First-principles data

- Mo4ReS9Te in Cm: mBEEF average DOS within approximately ±0.4 eV of the Fermi level 0.469 states/eV per atom, spin polarization P close to the Fermi level 4.18 %, maximum spin magnetic moment on a single atom 0.396 μ_B
- Nb3Cu2Al4 in C2/m: PET-OMAD-S (machine-learned potential) lowest zone-center optical phonon frequency (negative if imaginary) 46.23 cm-1
- CdGa2HfO6 in P-6m2: r2SCAN+rVV10 (remark: doubtful: it includes the strain energy of another functional's geometry) formation energy from the elements -1.95 eV per atom
- Rb2Na2AuBr2Cl in P2/m: DFT (PBEsol) electron effective mass 0.45 m0